First-principles data

DFT-LDA run on ZrCdGa2 (P4/mmm) finished: theoretical energy band gap = 0.00 eV
sX-LDA run on Sn₂HfSiO₆ (R3), (0001) biaxial strain, ε = -3% finished: theoretical energy band gap = 1.98 eV
DFT-LDA run on NbPtTl (F-43m) finished: theoretical energy band gap = 0.72 eV
HISS run on CuAlTe₂ (I-42d) finished: theoretical energy band gap = 2.60 eV [experiment: band gap = 2.06 eV (chalcopyrite, 300 K)]
HSE06 hybrid DFT run on rhombohedral Bi (R-3m), (11-20) biaxial strain, ε = +0.8% finished: theoretical energy band gap = 0.00 eV [experiment: unstrained Bi (R-3m): smallest direct gap = 0.01 eV (semimetal, gap at L point, approximate)]
HSE06 hybrid DFT run on HfFeIrAl (F-43m) finished: theoretical energy band gap = 1.51 eV
HSE12s+SOC run on WS₃ (P6/mmm) finished: theoretical energy band gap = 0.00 eV
optB88-vdW run on Ba₂Bi₂O₂S₃ (C2/m), (100) biaxial strain, ε = -1.5% finished: theoretical energy band gap = 1.67 eV